HfCl4 adsorbed on a full inhibitor layer of methanethiol (bound by MeSH + OH* → CH3S* + H2O; 3.3 per nm²) on amorphous HfO2 with 6.7 OH per nm² (1.19 nm² cell) was studied in r2SCAN+rVV10 (remark: one patch of a glass that a learned potential made), where its shortest distance from the molecule's Cl to the surface's H equals 2.27 Å, its shortest distance from the molecule's Hf to the surface's O equals 2.50 Å, its shortest distance from the molecule's Hf to an inhibitor's S equals 2.62 Å, its height of the precursor's Hf above the undisturbed layer's top heavy atom equals -0.2 Å and its net Bader charge of the adsorbed molecule equals -0.17 e.
The reaction C4H4N* + H2 → pyrrole + H* at a full inhibitor layer of pyrrole (bound by pyrrole → C4H4N* + ½ H2; 3.9 per nm²) on pristine (100) surface of TiN (1.78 nm² cell) was studied in RPBE//r2SCAN+rVV10 (remark: r2SCAN+rVV10 missed its lab check on layers' densities and losses; a lower path may exist), where its transition-state energy (relative to the separated reactants) equals 1.48 eV.